* unpassivated Ge(100) surface, p(2×2) reconstruction with buckled dimers, etch step (*Ge)2(*GeF)GeF → the surface without it + GeF2(g) (GeF2 leaving, with its neighbour's F; once the site has reacted with 1 F2), cell area 1.28 nm²: r2SCAN+rVV10 (remark: this method missed its lab check on barriers; a lower path may exist; a structure isn't fully relaxed; for the first to leave a perfect terrace; it's only for a move to another site; its electronic state is in doubt; the saddle may be that of another motion) reaction barrier 2.19 eV, activation energy of the reverse reaction, measured from an intermediate 0.40 eV
* ZrAl3 (Pm-3m), Zr_i: r²SCAN (remark: not checked against measurements) E_f,eff (300 °C, stoichiometric composition) 3.47 eV
* a-In-Ga-O (cation ratio In:Ga = 1:2), O atom (bonded to 2 In and 1 Ga; 2.34 Å from the defect) at interstitial H (charge -1; as a hydroxyl; nearest metals In at 2.4 Å, In at 2.7 Å, In at 2.7 Å, In at 2.8 Å and In at 3.0 Å): LAK on r2SCAN geometries (remark: such values missed their lab check; a learned potential made the glass; it may ionize in a larger cell; metals trap two of the electrons, and in HSE06 such forms are almost never as stable as charge +1; includes a lasting rearrangement of the glass) ¹⁷O quadrupole coupling constant (C_Q) 5.88 MHz
* gas-phase dissociative ionization e⁻ + AlMe3(py) → AlMe3 + pyridine⁺ + 2 e⁻, py: pyridine: r2SCAN-D4//ωB97X-D3(BJ) (remark: not checked against measurements) thermochemical threshold at 0 K 9.95 eV
* the reaction Mo(NH2)Br* → Mo(NH2)* + Br* on Mo/N-terminated β-Mo2N(001): harmonic transition-state theory on r2SCAN+rVV10//rev-vdW-DF2 (remark: the same calculation in rev-vdW-DF2 missed its lab check on barriers) log10(k_rev/s⁻¹) at 300 °C, per site at unit coverages 11.7
* initially bare Mo(100), after adsorbing 5.1 Cl per nm², removal of one surface atom as Mo(g), 0.79 nm² cell: RPBE//r2SCAN+rVV10 (remark: not checked against measurements; a rebuilt layer, which a real surface needn't reach; an upper bound; r2SCAN+rVV10's magnetism here may be an artefact) ΔE_removal at the most favorable site found, with any ligands drawn from the surface 6.49 eV
* H:Si0.5Ge0.5(100)-(2×1) with both atoms of every dimer singly H-terminated, Al atom (in C4H10Al; bonded to 2 C, and to Ge of the surface) of reacted AlEt3 (split into C4H10Al (on Ge) and C2H5 (on Si)), surface coverage 0.82 nm⁻²: PBEsol ΔSCF on r2SCAN+rVV10 geometries (remark: not checked against measurements; one random arrangement of the alloy; other products may be lower) aluminum 2p3/2 binding energy minus that of aluminum bonded to 3 carbon atoms in gaseous AlEt3 -1.03 eV
* tetragonal ZrO2 in P42/nmc with La at 3.12% and Ga at 3.12% of the cation sites and O vacancies at 1.56% of the O sites for charge neutrality, relaxed lattice parameters and positions (zero stress), one Zr30LaGaO63 SQS, no configurational averaging: r2SCAN+rVV10 (remark: this method missed its lab check) ε_r^S (static, mean) 43.5, smallest principal static relative permittivity, strain-clamped 21.5, intermediate principal value of the clamped static dielectric tensor 49.1, largest principal static dielectric constant at fixed strain 60.0
* Al3Sc (Pm-3m), Ni on Al's site: RPBE on r2SCAN geometries (remark: not checked against measurements) solution energy of Ni relative to bulk Ni and bulk Al -0.34 eV
* reaction Al(CH3CH(CH2)CH3)3* + Ti(N(CH3)2)2Cl2* → Al(CH3CH(CH2)CH3)3Cl* + Ti(N(CH3)2)2Cl* on Al-terminated γ-TiAl(110): rev-vdW-DF2 (remark: this method puts whole depositions too far uphill) reaction energy with each species adsorbed separately 0.06 eV
* GaN (P63mc), WZ, [0001] compression, other σ_ij = 0: RPBE compressive load per unit instantaneous area at 0.8% axial shortening 2.51 GPa, compressive load per unit instantaneous area at 2% axial shortening 6.25 GPa, compressive load per unit instantaneous area at 4% axial shortening 12.4 GPa, compressive load per unit instantaneous area at 6% axial shortening 18.3 GPa, compressive load per unit instantaneous area at 8% axial shortening 23.4 GPa, compressive load per unit instantaneous area at 10% axial shortening 27.6 GPa
* pristine Ru(0001), reaction Hf(OtBu)4 → C16H35HfO4* + H* (by C-H scission; Hf(OtBu)4 = tetrakis(tert-butoxo)hafnium) at a full inhibitor layer of butanal (bound by butanal → C4H7O* + ½ H2; 3.8 per nm²), supercell area of 1.57 nm²: r2SCAN+rVV10 (remark: the inhibitors move aside, over an unknown barrier) Bader net atomic charge of the reacting Ru at the saddle point 0.15 e, Bader net atomic charge of the reacting C at the saddle point -0.20 e, Bader net atomic charge of the reacting H at the saddle point -0.15 e
* splitting of the Si–O bond of Si(OH)3-OB(OH)2 (a molecular model of borosilicate glass) on reaction with HF in water, associative pathway, 3 additional explicit waters, etchant concentration 1 mol/L: ωB97M-V/SMD//B3LYP-D4 (remark: this method missed its lab check) relative Gibbs energy of the pre-reactive complex (25 °C, separated reactants as zero) 12.1 kJ mol⁻¹, ΔG_TS1 relative to the sum of the isolated reactants (Si–F bond making, T = 25 °C) 63.2 kJ mol⁻¹, ΔG of the first intermediate (adduct) vs. separated reactants at 25 °C 29.5 kJ mol⁻¹, ΔG of the second intermediate vs. separated reactants (adduct, 25 °C) 30.3 kJ mol⁻¹, Gibbs free energy of the product complex relative to the separated reactants at 25 °C -3.6 kJ mol⁻¹
* ordered Hf0.5Zr0.5O2 (Pc), Ga_Hf, polar orthorhombic phase, Hf and Zr in alternate (001) planes, charge 0, spin 1/2, about C1 symmetry, nucleus: Hf with 7 O at 2.03 to 2.28 Å, 3.77 Å from the atom with the most spin: r2SCAN on HSE06 geometries (remark: a lower, rearranged state exists; the isotropic part lacks core polarization) isotropic hyperfine coupling constant of ¹⁷⁷Hf -4.42 MHz, ¹⁷⁷Hf anisotropic hyperfine parameter b (A∥ = a + 2b) 0.08 MHz
* ceria (CeO2), Cl_O, μ_Cl − μ_Cl(elemental) = 0 eV, μ_O − μ_O(elemental) = 0 eV: r2SCAN with HSE06 band edges (remark: not checked against measurements) formation energy at the VBM for charge state +1 0.67 eV, formation energy with the Fermi level at midgap 2.48 eV
* zinc-blende BN, Sb_B, q = +1, S = 1/2, n_def = 1 × 10²⁰ cm⁻³, no scattering by free electrons or holes: HSE06 (partly with r2SCAN force constants) + T-matrix and Boltzmann transport (remark: the same calculation in r2SCAN missed its lab check on dopants that give free carriers; leaves out scattering by the defect's spin or reorientation; from a small supercell, whose images affect the defect strongly) mean rate of pure mass-difference scattering of phonons by defects at 3 THz 2.6 ns⁻¹, mean rate of pure mass-difference scattering of phonons by defects at 4 THz 13 ns⁻¹, mean rate of pure mass-difference scattering of phonons by defects at 6 THz 560 ns⁻¹, mean rate of pure mass-difference scattering of phonons by defects at 8 THz 280 ns⁻¹, mean rate of pure mass-difference scattering of phonons by defects at 12 THz 69 ns⁻¹, mean rate of pure mass-difference scattering of phonons by defects at 16 THz 58 ns⁻¹